1. Sr$_{3}$Al$_{3}$SiGeNbO$_{14}$ in P3, No. 143: MS-B86bl (remark: doubtful: the cell isn't fully relaxed) calculated electronic band gap 4.19 eV